Computed values

compound  symmetry  system  functional  remark  result
SmNi3Ge3  I4/mmm  (116) surface  RPBE  on (116), nearest to Ge and Ni  DFT-RPBE CO2 dissociation barrier relative to the adsorbed molecule 1.14 eV; dissociative adsorption barrier of gas-phase CO2 (RPBE) 0.65 eV; RPBE energy of CO2 fragments coadsorbed on neighboring sites 0.22 eV; RPBE transition-state energy for CO2 dissociation 0.65 eV
BaRhPdInPb (112) surface  P4/nmm, No. 129  -  RPBE  on (112), C next to Ba and Rh, O to Ba, In and Rh  DFT-RPBE CO2 dissociation barrier relative to the adsorbed molecule 0.65 eV; RPBE energy of CO2 fragments coadsorbed on neighboring sites -0.97 eV